Task: estimate the optB88-vdW//rev-vdW-DF2 result for Mo((CH3)3CN)(N(CH3)2) adsorbed on Mo(111) (remark: the same calculation in rev-vdW-DF2 missed its lab check).
Answer: formation energy ΔE<sub>f</sub> with respect to solid molybdenum and gaseous CH<sub>4</sub>, NH<sub>3</sub> and H<sub>2</sub> 1.31 eV